DFT results

pre-reactive complex in the gas-phase insertion reaction of SnCl$_{2}$ with SiF$_{2}$ to give Sn(SiClF$_{2}$)Cl, singlet / ωB97X-D3(BJ) / Sn-Cl distance (bond that the reaction breaks): 2.52 Å / Sn-Cl Mayer bond order (bond that the reaction breaks): 0.60 / Sn-Si distance (bond that the reaction forms): 3.31 Å / Sn-Si Mayer bond order (bond that the reaction forms): 0.04 / Si-Cl distance (bond that the reaction forms): 2.46 Å / Si-Cl Mayer bond order (bond that the reaction forms): 0.54
the gas-phase insertion SnCl2 + SiHCl → Sn(SiHCl2)Cl / ωB97X-D3(BJ) / Sn-Cl distance (broken bond, in the product): 3.21 Å / Sn-Cl Mayer bond order (broken bond, in the product): 0.15 / Sn-Si distance (new bond in the product): 2.58 Å / Sn-Si Mayer bond order (new bond in the product): 0.89 / Si-Cl distance (new bond in the product): 2.10 Å / Si-Cl Mayer bond order (new bond in the product): 1.04